Calculated properties

WS3 in Imma by PET-OMat-S (machine-learned potential) -> cell volume per atom 20.0 Å³ per atom
wurtzite GaSb in P6$_{3}$mc by PBE+D3(BJ) -> cell volume per atom 28.8 Å³ per atom
zinc-blende Si$_{0.5}$Ge$_{0.5}$ by PBE -> cell volume per atom 22.0 Å³ per atom
LiZr2NiIn in Cmmm, +0.5% biaxial strain in the (001) plane by MACE-MPA-0 (machine-learned potential) -> cell volume per atom 18.7 Å³ per atom